{"compound": "Fe7Co", "space_group": "R-3m", "method": "PBEsol+DMFT", "theoretical electronic band gap [eV]": 0.0}
{"compound": "tetragonal Sc4SbS3", "space_group": "I4/mmm, No. 139", "method": "MACE-MPA-0 (machine-learned potential)", "remark": "without LO-TO splitting", "highest optical phonon frequency at Γ [cm-1]": 340}
{"compound": "orthorhombic barium strontium hafnium sulfide (BaSrHfS4)", "space_group": "Cmmm, No. 65", "method": "vdW-DF3-opt2", "remark": "doubtful", "reciprocal of the direction-averaged inverse hole effective mass [m_0]": 0.840}
{"compound": "Ag2AuSb4", "space_group": "C2/m", "system": "+0.5% biaxial strain in the (001) plane", "method": "r2SCAN+SOC", "density of electronic states g(E) within roughly 0.2 eV on either side of the Fermi level [states/eV per atom]": 0.481}
{"compound": "RuRhP", "space_group": "F-43m", "method": "PET-OMat-S (machine-learned potential)", "atomic volume [Å3/atom]": 14}
{"compound": "Co4Pt3Ni3", "space_group": "P3m1", "method": "r²SCAN", "total magnetic moment per atom [μB/atom]": 1.1}
{"compound": "orthorhombic In2TeO6", "space_group": "Cmce, No. 64", "method": "revM11", "theoretical minimum direct energy gap [eV]": 6.526}
{"compound": "orthorhombic Ta-Mo-Ir compound Ta4Mo3Ir", "space_group": "Pmmm, No. 47", "method": "GGA-PBEsol", "theoretical electronic band gap [eV]": 0.0}
{"compound": "monoclinic Pb6S2SeTe3", "space_group": "C2/m, No. 12", "system": "+1.5% isotropic strain within the (001) plane", "method": "LAK", "strong-absorption onset (α = 10 μm⁻¹) [eV]": 1.873, "R(589 nm) [%]": 51.77, "extinction coefficient k at 589 nm": 1.234, "index of refraction at 193 nm": 0.766, "extinction coefficient k at 193 nm": 1.056}
{"compound": "rhombohedral Mn-Ru-Co-Ga compound MnRuCoGa", "space_group": "R3m, No. 160", "method": "GGA-PBEsol", "remark": "doubtful", "enthalpy of formation [eV/atom]": -0.2}
{"compound": "MAX-phase V2GaC", "method": "r²SCAN", "density of electronic states g(E) within roughly 0.2 eV on either side of the Fermi level [states/eV per atom]": 0.568}
{"compound": "monoclinic CH3Cl", "space_group": "P2_1/c, No. 14", "method": "HSE06+D3(BJ)", "remark": "without LO-TO splitting", "highest optical phonon frequency at Γ [cm-1]": 3212}